Simulation summary

[BEEF-vdW] CaRh2Al2 in P4/mbm, (100) surface, 11.1 Å film: specific surface energy = 1.74 J/m^2
[r²SCAN] (101) HfPd5In4 surface in #123, d_slab = 9.7 Å: specific surface energy = 1.40 J/m^2
[r²SCAN] BaIrP in Cmce, (001) surface, 7.7 Å film: specific surface energy = 1.34 J/m^2
[HSE] (11-20) TaW2MoN4 surface in #187, d_slab = 5.7 Å (remark: doubtful: it includes the strain energy of another functional's geometry): specific surface energy = 2.52 J/m^2